optB88-vdW//r²SCAN+rVV10 run on a-SiO2 with an OH site density of 4.1 sites/nm², reaction O-H* + HfCp2Cl2 → O-Hf(C5H5)2Cl* + HCl (HfCp2Cl2 = dichlorobis(cyclopentadienyl)hafnium) at a full inhibitor layer of (dimethylamino)trimethylsilane (bound by SiMe3(NMe2) + H* → SiC3H9* + C2H7N; 2.8 per nm²), 1.45 nm² cell (remark: not checked against measurements; a higher saddle may lie on the way; one patch of a glass that a learned potential made; the slab has a lower form) finished: transition-state energy (relative to the separated reactants) = 2.36 eV, activation barrier (from the adsorbed state) = 3.20 eV, shift of the transition-state energy by the inhibitor (inhibited less uninhibited surface, each at its best site) = 2.89 eV
r²SCAN+rVV10 run on clean (110) facet of W, reaction Ta(NtBu)(NMe2)3 → Ta(NtBu)(NMe2)2* + NMe2* (Ta(NtBu)(NMe2)3 = (tert-butylimido)tris(dimethylamido)tantalum) at a full inhibitor layer of butanethiol (bound by BuSH → C4H9* + S* + ½ H2; 2.7 per nm²), less one molecule per cell,, 1.48 nm² cell (remark: not checked against measurements; a higher saddle may lie on the way; the inhibitors move aside, over an unknown barrier) finished: transition-state energy (relative to the separated reactants) = -0.82 eV, activation barrier (from the adsorbed state) = 0.28 eV, shift of the transition-state energy by the inhibitor (inhibited less uninhibited surface, each at its best site) = 3.51 eV
rev-vdW-DF2//r²SCAN+rVV10 run on amorphous Al2O3 with 7.2 OH per nm², reaction [C6H13S]* + Mo(CO)6 → [C6H13S]Mo(CO)5* + CO at a full inhibitor layer of hexanethiol (bound by HexSH + OH* → C6H13S* + H2O; 4.5 per nm²), 1.11 nm² cell (remark: not checked against measurements; from a constrained structure, not a true saddle; one patch of a glass that a learned potential made; the slab has a lower form) finished: transition-state energy (relative to the separated reactants) = 2.69 eV, activation barrier (from the adsorbed state) = 3.06 eV
r²SCAN+rVV10 run on amorphous Si3N4 with 4.3 NH2 and 4.3 NH per nm², reaction [C2H2N3]* + HfCp(NMe2)3 → NMe2* + [C2H2N3]Hf(C5H5)(NMe2)2 (HfCp(NMe2)3 = (cyclopentadienyl)tris(dimethylamido)hafnium) at a full inhibitor layer of 1,2,4-triazole (bound by triazole + NH2* → C2H2N3* + NH3; 3.4 per nm²), 1.16 nm² cell (remark: not checked against measurements; from a constrained structure, not a true saddle; its edge-sharing tetrahedra may be unusually reactive; one patch of a glass that a learned potential made; the slab has a lower form) finished: transition-state energy (relative to the separated reactants) = 0.24 eV, activation barrier (from the adsorbed state) = 1.10 eV
r²SCAN+rVV10 run on clean (111) facet of Cu, reaction Hf(OiPr)4 → Hf(OiPr)3* + OiPr* (Hf(OiPr)4 = tetraisopropoxohafnium) at a full inhibitor layer of aniline (bound by aniline → C6H6N* + ½ H2; 5.4 per nm²), less one molecule per cell,, 1.48 nm² cell (remark: not checked against measurements; from a constrained structure, not a true saddle) finished: transition-state energy (relative to the separated reactants) = 2.69 eV, activation barrier (from the adsorbed state) = 3.56 eV, shift of the transition-state energy by the inhibitor (inhibited less uninhibited surface, each at its best site) = 4.13 eV
r²SCAN+rVV10 run on a-HfO2 with an OH site density of 6.7 sites/nm², reaction O-[C6H11]* + MoO2Cl2 → O-MoOCl2(O[C6H11])* at a full inhibitor layer of 3-hexyne (bound by hexyne + H* → C6H11*; 2.5 per nm²), 1.19 nm² cell (remark: not checked against measurements; from a constrained structure, not a true saddle; one patch of a glass that a learned potential made) finished: transition-state energy (relative to the separated reactants) = 0.96 eV, activation barrier (from the adsorbed state) = 1.39 eV
r²SCAN+rVV10 run on clean (0001) facet of Ru, reaction [C4H9S]* + Hf(NO3)4 → NO3* + [C4H9S]Hf(NO3)3 at a full inhibitor layer of butanethiol (bound by BuSH → C4H9S* + ½ H2; 5.7 per nm²), 1.57 nm² cell (remark: not checked against measurements; from a constrained structure, not a true saddle) finished: transition-state energy (relative to the separated reactants) = 3.18 eV
rev-vdW-DF2 on r²SCAN+rVV10 geometries run on B- and P-doped silica glass with B:P:Si = 3:2:14 (simulated as Si28B6P4O75), reaction Si-O + H2O → Si-OH + H-O of one molecule with one Si-O bond, mean over 3 typical bonds (remark: barely checked against measurements; the glass is a bond-switching model; probably about 0.2 eV too low, to judge by coupled cluster on molecules; at some sites a higher saddle may lie on the way) finished: transition-state energy (relative to the free gas and the empty glass) = 1.26 eV
rev-vdW-DF2//r²SCAN+rVV10 run on bare Mo(110), reaction AlEt3 → AlEt2* + Et* (AlEt3 = triethylaluminium) at a full inhibitor layer of butanethiol (bound by BuSH → C4H9S* + ½ H2; 5.9 per nm²), less one molecule per cell,, 1.54 nm² cell (remark: not checked against measurements; the inhibitors move aside, over an unknown barrier; the top may be a constrained point on the way into the layer) finished: transition-state energy (relative to the separated reactants) = 2.95 eV, shift of the transition-state energy by the inhibitor (inhibited less uninhibited surface, each at its best site) = 5.11 eV
rev-vdW-DF2//r²SCAN+rVV10 run on a-Ta2O5 with an OH site density of 4.7 sites/nm², reaction O-[C3H9Si]* + MoCl5 → O-MoCl4* + [C3H9Si]Cl at a full inhibitor layer of (dimethylamino)trimethylsilane (bound by SiMe3(NMe2) + H* → SiC3H9* + C2H7N; 3.9 per nm²), 1.27 nm² cell (remark: not checked against measurements; a higher saddle may lie on the way; an unconfirmed saddle; one patch of a glass that a learned potential made; other bonds change too; the slab has a lower form) finished: transition-state energy (relative to the separated reactants) = 2.44 eV, activation barrier (from the adsorbed state) = 2.93 eV
r²SCAN+rVV10 run on Si0.5Ge0.5(100)-(2×1) with one F per dimer atom, etch step (*Si)2GeF2 + F(g) → (*Si)GeF3 + *Si• (F• breaking the Ge-Si back bond, from the Ge side; once the site has reacted with 1 F2), at a site where one Ge atom starts bonded to F at 1.72, F at 1.77, Si at 2.39, Si at 2.40 Å, 1.22 nm² cell (remark: this method missed its lab check on barriers; a barrierless path may exist; a lower path may exist; one random arrangement of the alloy; semilocal DFT tends to lower or remove radicals' barriers; the etchant has already bound at the start; the path was followed in a higher electronic state; the saddle may be that of another motion) finished: transition-state energy (relative to the separated reactants) = -2.38 eV
HSE06-D3(BJ)//r²SCAN+rVV10 run on a-TiO2 with an OH site density of 4.1 sites/nm², reaction O-H* + Ru(tmm)(CO)3 → O-Ru(CO)3(tmm·H)* (Ru(tmm)(CO)3 = tricarbonyl(trimethylenemethane)ruthenium) at a full inhibitor layer of 3-hexyne (bound by hexyne + H* → C6H11*; 2.7 per nm²), 1.46 nm² cell (remark: not checked against measurements; one patch of a glass that a learned potential made) finished: transition-state energy (relative to the separated reactants) = 1.73 eV, activation barrier (from the adsorbed state) = 2.24 eV, shift of the transition-state energy by the inhibitor (inhibited less uninhibited surface, each at its best site) = 1.51 eV, reaction energy (from the separated reactants to the adsorbed products) = 0.66 eV
HSE06-D3(BJ)//r²SCAN+rVV10 run on amorphous WO3 with an OH density of 4.1 nm⁻², as a model of native W oxide, reaction O-H* + Ru(EtCp)2 → O-Ru(EtCp)* + EtCpH (Ru(EtCp)2 = bis(ethylcyclopentadienyl)ruthenium) at a full inhibitor layer of butylphosphonic acid (bound by BuPO3H2 + OH* → PC4H10O3* + H2O; 1.4 per nm²), less one molecule per cell,, 1.46 nm² cell (remark: not checked against measurements; from a constrained structure, not a true saddle; one patch of a glass that a learned potential made) finished: transition-state energy (relative to the separated reactants) = 0.05 eV, activation barrier (from the adsorbed state) = 1.54 eV, shift of the transition-state energy by the inhibitor (inhibited less uninhibited surface, each at its best site) = 0.18 eV
rev-vdW-DF2 on r²SCAN+rVV10 geometries run on amorphous InGaZnO4, reaction Ga-O + H2 → Ga-H + H-O of one molecule with one Ga-O bond, at one 1.86 Å bond picked as typical, with the attacked Ga bonded to 4 O, and the leaving O to 2 Ga, 1 Zn and 1 In at angles of 83°, 98° and 116° to the bond (remark: barely checked against measurements; a learned potential made the glass; other bonds change too; probably about 0.2 eV too low, to judge by coupled cluster on molecules; the search is unsure in glasses with a metal; reducing the cations instead may be far more favourable; the attacked bond doesn't fully break) finished: transition-state energy (relative to the free gas and the empty glass) = 2.10 eV, activation barrier (from the molecule's lowest state beside the bond) = 1.06 eV
r²SCAN+rVV10 run on amorphous Si2N2O with 1.7 NH2, 3.4 OH and 3.4 NH per nm², reaction O-[C3H9Si]* + HfCl4 → O-HfCl3* + [C3H9Si]Cl at a full inhibitor layer of (dimethylamino)trimethylsilane (bound by SiMe3(NMe2) + H* → SiC3H9* + C2H7N; 2.5 per nm²), 1.18 nm² cell (remark: not checked against measurements; its edge-sharing tetrahedra may be unusually reactive; one patch of a glass that a learned potential made; the slab has a lower form) finished: transition-state energy (relative to the separated reactants) = 1.40 eV, activation barrier (from the adsorbed state) = 1.95 eV, reaction energy (from the separated reactants to the adsorbed products) = 0.28 eV, reaction energy (from the separated reactants to the separated products) = 0.82 eV
r²SCAN+rVV10 run on bare (100) face of TiN, reaction [CHO2]* + MoO2Cl2 → Cl* + [CHO2]MoO2Cl* at a full inhibitor layer of HCOOH (bound by HCOOH → CHO2* + ½ H2; 5.6 per nm²), less one molecule per cell,, 1.78 nm² cell (remark: not checked against measurements) finished: transition-state energy (relative to the separated reactants) = -1.26 eV, activation barrier (from the adsorbed state) = 1.16 eV, reaction energy (from the separated reactants to the adsorbed products) = -1.59 eV
r²SCAN+rVV10 run on bare C54-TiSi2(001), reaction hexyne → C6H9* + H* (by C-H scission; hexyne = 3-hexyne), 1.57 nm² cell (remark: this method missed its lab check on barriers; the slab has a lower form) finished: transition-state energy (relative to the separated reactants) = -2.33 eV
PBE0-D3(BJ) on r²SCAN+rVV10 geometries run on amorphous Si4O5N2, reaction Si-N + NH3 → Si-NH2 + H-N of one molecule with one Si-N bond, at one 1.81 Å bond picked for a low transition state, with the attacked Si bonded to 2 O and 2 N, and the leaving N to 3 Si at angles of 86° and 150° to the bond (remark: barely checked against measurements; a learned potential made the glass; probably about 0.2 eV too low, to judge by coupled cluster on molecules) finished: transition-state energy (relative to the free gas and the empty glass) = 0.08 eV
r²SCAN+rVV10 run on hydroxylated monoclinic ZrO2(-111), with 4.5 bridging OH per nm², reaction O-H* + Mo(NtBu)2(NMe2)2 → O-Mo(NtBu)2(NMe2)* + HNMe2 (Mo(NtBu)2(NMe2)2 = bis(tert-butylimido)bis(dimethylamido)molybdenum), 1.33 nm² cell (remark: this method missed its lab check on barriers; a lower path may exist) finished: transition-state energy (relative to the separated reactants) = -1.58 eV
rev-vdW-DF2 on r²SCAN+rVV10 geometries run on a-Si:H (10% H, H12Si108 cell), reaction Si-H + H2O → Si-OH + H2 of one molecule with one Si-H bond, at one 1.5 Å bond picked for a low product, with the attacked Si bonded to 1 H and 3 Si, and the leaving H to 1 Si (remark: barely checked against measurements; a learned potential made the glass; some cells of the glass have a lower form; probably about 0.2 eV too low, to judge by coupled cluster on molecules) finished: transition-state energy (relative to the free gas and the empty glass) = 1.17 eV
rev-vdW-DF2//r²SCAN+rVV10 run on bare Co(0001), reaction Hf(NMe2)4 → Hf(NMe2)3* + NMe2* (Hf(NMe2)4 = tetrakis(dimethylamido)hafnium) at a full inhibitor layer of 3-hexyne (bound by hexyne → C6H9* + ½ H2; 3.4 per nm²), 1.47 nm² cell (remark: not checked against measurements; from a constrained structure, not a true saddle) finished: transition-state energy (relative to the separated reactants) = 2.95 eV, activation barrier (from the adsorbed state) = 3.61 eV